DFT results

Compound, Space group, System, Theory, Remark, Result
fluorite-type cobalt disilicide, -, "vacancy–boron defect pair (V_Si–B_Si), in the most stable geometry along its diffusion pathway", DFT (r2SCAN), a rival form or path lies close; not checked against measurements, relaxation volume -12.5 Å³
fluorosilicate glass (SiOF) with 7% F (modelled as Si36F8O68), -, "reaction Si-O + NH3 → Si-NH2 + H-O of one molecule with one Si-O bond, at one 1.62 Å bond picked as typical, with the attacked Si bonded to 4 O, and the leaving O to 2 Si at an angle of 142° to the bond, before the molecule comes", r2SCAN+rVV10, the glass is a bond-switching model, QTAIM charge of the attacked Si center 3.28 e; q_Bader(leaving O) -1.63 e
reaction N2H4* → 2 NH2* on Ru(0001) precovered with 1.3 (EtCp) per nm², -, supercell area of 1.59 nm², optB88-vdW//rev-vdW-DF2, not checked against measurements, reaction energy with each species adsorbed separately -1.73 eV
Si(110):Cl, -, "reaction H2(g) + Cl* → H* + HCl(g) (exchange with a surface group; the two bonds swap partners) at a surface Si atom, 1.25 nm² supercell", ωB97M-V//r2SCAN+rVV10 with a CCSD(T) cluster correction, not checked against measurements; a higher saddle may lie on the way; includes the strain of a crowded layer, E_a from the adsorbed state 2.15 eV; energy of the transition state above the separated reactants 2.10 eV; ΔE‡_rev (adsorbed products) 2.04 eV
an isolated pair of neutral Co and Os atoms, -, "lowest electronic state found, relative to the separate atoms", scalar-relativistic Hartree-Fock, "not checked against measurements; lacks spin-orbit coupling, which matters here", potential energy of interaction with the atoms 1 Å apart 141.4 eV; potential energy of interaction with the atoms 1.1 Å apart 86.64 eV; potential energy of interaction with the atoms 1.2 Å apart 54.28 eV; potential energy of interaction with the atoms 1.3 Å apart 35.36 eV; potential energy of interaction with the atoms 1.4 Å apart 24.56 eV; potential energy of interaction with the atoms 1.5 Å apart 17.26 eV
amorphous InGaZnO4, -, "O atom (bonded to 2 In and 1 Zn; 3.22 Å from the defect) at an O vacancy holding one H (charge +1; as H on metal; the missing O was bonded to 2 In, 1 Ga and 1 Zn; nearest metals Ga at 1.7 Å, In at 2.4 Å, Zn at 2.6 Å, In at 2.8 Å and Zn at 3.2 Å)", DFT (r2SCAN), "not checked against measurements; a learned potential made the glass; without the cell's charged background, about 0.2 eV higher per unit of positive charge; with the core hole its sign may differ", "O 1s binding energy shift without final-state effects, relative to the O average in the defect-free film -0.19 eV; initial-state O 1s core-level shift (CLS) from the same atom's binding energy in the pristine structure 0.10 eV"
"fluorinated α-Al2O3(0001), θ(F) = 15.3 nm⁻²", -, "ligand transfer F* + BCl3 → Cl* + BFCl2, which hands Cl to a top Al atom (originally bonded to 3 O and 3 F; already with 1 Cl in place of as many F), 1.37 nm² supercell", r2SCAN+rVV10, not checked against measurements; a surface atom is also pulled from its site; the product has a lower form, "overall reaction energy, separated reactants to separated products 2.10 eV; product desorption energy 0.30 eV"
Rh2Si (011) surface, "Pnma, No. 62", "outer planes as cut: Rh2/Si2/Si2/Rh2 at depths of 0.0/0.1/1.1/1.3 Å, axes: 5.5 × 3.9 × 7.4 Å", r2SCAN+rVV10//rev-vdW-DF2, not checked against measurements, WF 4.46 eV
rock salt GaN with Zn on 12.5% of the cation sites and Zr on 12.5% of the cation sites, -, "stress-free, one quasi-random Ga36Zn6Zr6N48 cell", DFT (PBEsol), not checked against measurements, lattice parameter a 4.294 Å
elementary step Co(PF3)* + * → Co* + PF3* on Co(0001), -, -, optB88-vdW//rev-vdW-DF2, "the same calculation in rev-vdW-DF2 missed its lab check; a bond is so stretched that an adsorbate may be little more than its pieces; a ligand is bound by another atom than usual; no saddle, as the path falls straight to the products; the top lies below the separated reactants or products", "barrier along the proposed path, relative to the adsorbed reactant -0.05 eV"
CH2C(CH2)NH2* → CH2C(CH2)NH* + H* on the Al-terminated θ-CuAl2(001) surface, -, -, optB88-vdW//rev-vdW-DF2, not checked against measurements; the surface itself rearranges, reaction energy with each species adsorbed separately -0.73 eV
4H-carborundum, "P6_3mc, No. 186", "silicon–carbon divacancy (V_Si–V_C), at the hexagonal Si site and the quasi-cubic C site, total magnetic moment 2 μB (charge 0) and 1 μB (charge -1), metastable state of charge -1", HISS, "the spin is unsure; such barriers missed their lab check, and real ones can be far lower", "E_b (Marcus), electron capture, q = 0 0.52 eV; Marcus hole-capture barrier, q = -1 2.24 eV"